Q: What does DFT (r2SCAN) give for Si at the (114)[1-10] Σ9 STGB of fcc Cu (number of solute atoms per unit GB area = 0.92 nm⁻²) (remark: this method missed its lab check; a lower structure may exist)?
A: The segregation energy at the most stable site, relative to the most stable site in bulk Cu (negative = bound) is -0.12 eV.

Q: What does HSE06 on r²SCAN geometries give for P63mc AlN containing 1.3×10²¹ cm⁻³ of Te_N substitutional defects (2.78% of N sites) (neutral dopant superlattice, lattice fixed at the undoped r2SCAN value, C_s site, without SOC) (remark: not checked against measurements; the valence band edge is ill-defined)?
A: The doping-induced shift of the lowest level of the split valence band edge (minority spin) is -0.248 eV, the host VBM character of the lowest VBM-derived minority-spin level is 66 %, the minority-spin VB edge shift (doped − undoped), second-lowest split level is 0.585 eV and the spectral weight of the second-lowest minority-spin level derived from the valence-band edge is 29 %.

Q: What does LAK with a full core hole on r²SCAN geometries give for an O atom (of a hydroxyl; neighbours Ga at 1.87 Å (which has 4 O), In at 2.19 Å (5 O); H at 0.999 Å; 1.0 Å from the defect) at interstitial H (charge +1; as a hydroxyl; nearest metals Ga at 2.4 Å, In at 2.6 Å, Ga at 2.7 Å, Ga at 2.9 Å and Ga at 3.0 Å) in non-crystalline In-Ga oxide of metal composition In:Ga = 1:5 (broadening = 1 eV, energy calibrated to expt. ZnO peak) (remark: not checked against measurements; a learned potential made the glass)?
A: The height of the only peak in the O K-edge absorption cross-section is 1.62 Mb.

Q: What does r²SCAN+rVV10 give for reconstructed fluorinated rutile TiO2(110) bearing terminal and bridging F, with 5.2 O/nm² each substituted by 2 F (surface unit cell of 1.15 nm²) (remark: a rebuilt layer, which a real surface needn't reach; sensitive to the slab's thickness)?
A: The pre-modification mean Bader charge, lifted surface Ti bonded to 2 added F is 2.40 e, the mean net Bader charge after modification, lifted surface Ti atoms bonded to 2 added F atoms is 2.45 e, the mean length of the intact back bonds to F, O before the modification (lifted surface Ti bonded to 2 F of the added atoms) is 1.972 Å and the mean length of the intact back bonds to F, O after the modification (lifted surface Ti bonded to 2 F of the added atoms) is 2.014 Å.

Q: What does RPBE give for diffusion of the pair of substitutional Nb and a vacancy on Al sites along the Σ3 (112)[1-10] symmetric tilt grain boundary in CsCl-type IrAl (remark: not checked against measurements; a path might leave an antisite behind)?
A: The migration energy along [1-10] is 2.60 eV, the lowest activation energy for migration along the boundary minus that in the bulk is -0.90 eV and the migration barrier in the easiest direction minus the bulk's, plus the segregation energy is -1.33 eV.

Task: estimate the r²SCAN on HSE06 geometries result for a rhodium-for-indium substitution in c-In2O3 (charge +1, spin 1/2, on the In site with 6 O at a mean 2.18 Å, about Ci symmetry, nucleus: Rh with 6 O at 1.99 to 2.05 Å, part of the defect and with the most spin) (remark: transition-metal guests' couplings missed their lab check; the orbital term is left out, and may be large).
Answer: isotropic ¹⁰³Rh hyperfine coupling a 41.0 MHz and anisotropic ¹⁰³Rh hyperfine constant b (A∥ = a + 2b) 21.4 MHz

Q: What does r²SCAN+rVV10//rev-vdW-DF2 give for the Ti(N(CH3)2)2(HCl)N adsorbate on the N/Ti-terminated TiN (100) surface (remark: the same calculation in rev-vdW-DF2 missed its lab check; some starts fell apart, so it may be short-lived)?
A: The formation energy referenced to solid Ti and gas-phase CH4, NH3, HCl and H2 is 0.38 eV.

Task: estimate the DFT (r2SCAN) result for a tungsten-for-hafnium substitution in HfB2 (#191) (remark: not checked against measurements; may not be converged with the cell's size).
Answer: W impurity formation energy, referenced to bulk W and bulk Hf 2.98 eV

Task: estimate the DFT (r2SCAN) result for a Ga atom (bonded to 4 O; 3.51 Å from the defect) at interstitial H (charge -1; as H on metal; nearest metals Ga at 1.5 Å, Ga at 2.7 Å, Ga at 2.8 Å, Ga at 3.2 Å and Zn at 3.4 Å) in non-crystalline Ga-Zn oxide of metal composition Ga:Zn = 5:1 (remark: such values missed their lab check; a learned potential made the glass; usually not the lowest form at this charge).
Answer: ⁷¹Ga QCC (C_Q) -13.3 MHz and electric field gradient asymmetry parameter 0.35

Q: What does r²SCAN+rVV10 give for the band of the bend of OH bonded to two Al (the 2nd highest in wavenumber of 4 such; 2 modes per cell) at the reacting site after the step O-H* + MoF6 → O-MoF5* + HF on (0001)-oriented α-Al2O3 with a hydroxylated surface (15.3 bridging OH sites/nm²) (1.4 nm² supercell) (remark: such values missed their lab check in r2SCAN+rVV10; the product may have lower forms)?
A: The lowest harmonic frequency in the band is 853 cm-1 and the highest harmonic frequency in the band is 867 cm-1.

Q: What does HISS give for Al on Zr's site near the interface of amorphous ZrO2 on amorphous Al2O3 (2.7 Å into the amorphous ZrO2 from interface 1, at a site bonded to 8 O) (remark: one site in one model; includes a wider rearrangement of the stack; involves a charge at which the stack's own anions bond to each other; not converged with the cell's size; the same calculation in HSE06 missed its lab check)?
A: The +1/-1 CTL referenced to the VBM of amorphous ZrO2 is 2.04 eV.

Task: estimate the HSE06 on r²SCAN geometries result for an O atom (bonded to 2 In and 1 Zn; 2.61 Å from the defect) at an O vacancy with one H 3.8 Å away (charge -1; as H on metal; the missing O was bonded to 3 In and 1 Zn; the metals nearest to the vacant site are Zn at 1.8 Å, In at 1.8 Å, In at 2.2 Å, Zn at 2.9 Å and In at 3.2 Å) in amorphous In-Zn oxide (In:Zn = 2:1) (remark: such values missed their lab check; a learned potential made the glass; it may ionize in a larger cell; metals trap two of the electrons, and in HSE06 such forms are almost never as stable as charge +1).
Answer: ¹⁷O C_Q 3.99 MHz